Simulation summary

In-Zn-O in the amorphous phase (In:Zn at. ratio 1:3), Zn atom (neighbours O at 1.95, 1.99, 2.04 and 2.07 Å; nearest metal Zn at 2.81 Å; 2.44 Å from the defect) at interstitial H (charge +1; as a hydroxyl; nearest metals Zn at 2.4 Å, Zn at 2.4 Å, Zn at 2.5 Å, Zn at 2.5 Å and In at 3.0 Å) by HSE06 ΔSCF on r2SCAN geometries (remark: not checked against measurements; a learned potential made the glass; includes a lasting rearrangement of the glass; without the cell's charged background, about 0.2 eV higher per unit of positive charge) → core-level Zn 2p binding-energy shift (relative to its element's mean in the defect-free film) 0.11 eV